DFT results

formula	space group	system	method	remark	result
HfTiSn	P-62m	-	r²SCAN+SOC	-	density of states within about 0.4 eV of the Fermi level 0.630 states/eV per atom
Ca5MnSe6	C2/m	neutral Mn interstitial, 36-atom supercell, elemental reference states	HSE06	doubtful: it includes the strain energy of another functional's geometry	defect formation energy 2.7 eV
Mo10Si5P	C2	neutral Si monovacancy (next to 10 Mo), 32 atoms per supercell	HSE06	-	density of states within about 0.4 eV of the Fermi level 0.482 states/eV per atom
Ba2CuAu4Sb3	P-4m2	-	r2SCAN	-	theoretical band gap 0.0 eV